Compound	Symmetry	System	experiment	Method	Result
TlTi₅S₈	C2/m, No. 12	+2.4% equibiaxial strain in (001), other strain components zero	-	optB88-vdW	calculated energy gap 0.00 eV
Sc₂O₃	R3̄, No. 148	-	Sc2O3 (cubic, Ia-3): density = 3.864 g/cm³ (298 K)	DFT-PBEsol	crystallographic density D_x 3.775 g/cm3; mean nearest-neighbour distance 2.051 Å; unit-cell parameter a 5.360 Å; unit-cell edge length c 14.63 Å; shortest distance between scandium and a neighbouring atom 2.036 Å
NaTlGeF6	F-43m	-	-	GW (G₀W₀@PBEsol)	calculated energy gap 8.69 eV
TiSn₄S₈Se₂	P3m1, No. 156	-	-	DFT-r2SCAN	calculated smallest direct gap 0.405 eV
HgMgSeTe	P4/mmm, No. 123	-	-	PET-OMat-S (machine-learned potential)	polycrystalline shear modulus in the Voigt-Reuss-Hill approximation 24.00 GPa; polycrystalline Young's modulus (Hill) 62.27 GPa; Poisson's ratio (Voigt–Reuss–Hill average) 0.297; v_L (polycrystal) 3.457 km/s; shear sound speed (polycrystalline) 1.857 km/s; Debye temperature (elastic) 209.1 K
BaAlSiH	P3m1	-0.5% biaxial strain in the (0001) plane	-	DFT-PBE	calculated energy gap 0.74 eV
In2PSb	P3m1	+0.5% biaxial strain in the (11-20) plane	-	DFT-PBEsol	out-of-plane strain ε_⊥ for the (112̄0) orientation -0.397 %
InGaAl₂O₆	R3, No. 146	-	-	PBE+D3(BJ)	CBM effective mass 0.28 m₀